DFT results

When monoclinic Na₂ZnBe₂O₄ (Cm) is calculated with HSE06, the calculated minimum direct band gap is 3.19 eV. We ran r²SCAN on the monoclinic YCr₂ZrO₆(102) surface (P2₁) and found that its surface energy is 1.12 J m-2.